1. hexagonal Gd2O3: DFT-PBEsol maximum site-projected spin moment 6.759 μ_B
2. rhombohedral AlNi2VO6 in #146: PBE+U maximum site-projected spin moment 1.789 μ_B